crystal  space group  theory  calculated band gap [eV]
CSScY  R3m, no. 160  HSE06  0.4
C12H18N8O2  P-1, no. 2  HSE06  5.1
Mn8TaZr3  Cm, no. 8  r2SCAN  0.0
RhRuTe4  P2_1/c, no. 14  HSE06  0.0
orthorhombic M-type Fe12LaO19  -  HSE06  0.5
NiRh4Zn3  Pmmm, no. 47  r2SCAN  0.0
C8H7IO3  P-1, no. 2  r2SCAN+rVV10  3.9
B6O16Si2Sr3  P-1, no. 2  HSE06  7.7
B3LaMgO7  Cmme, no. 67  HSE06  6.1
Hf2IrSi2  P4/mbm, no. 127  r2SCAN  0.0
CuCoMnO4  P4122  HSE06  0.9
AsNiSe  P2_1/c, no. 14  HSE06  0.0